crystal  space group  system  functional  shortest distance from Hf to the nearest Hf [Å]  shortest distance from Hf to the nearest Cu [Å]  shortest distance from Cu to the nearest Cu [Å]
Cu (copper)  Fm-3m  random distribution of Hf on the Cu sublattice, 12.0 per 100 lattice sites  DFT (PBEsol)  2.68  2.53  2.32